DFT results

1. monoclinic tantalum molybdenum nitride (Ta35MoN18) in Cm, #8, (111) slab: r²SCAN surface energy 2.7 J/m2
2. La2SiON2Cl2 in I-4, (110) surface: r²SCAN surface energy 0.7 J/m2